AgAl3S5 (P1), wavelength: 2090; crystal optics for second-harmonic generation (r²SCAN+rVV10's bands, shifted to HSE06's gap); SHG walk-off angle (best PM direction, 2090 nm fundamental) 0.6 °; birefringence at 2090 nm 0.029; shortest wavelength generated by phase-matched frequency doubling 836 nm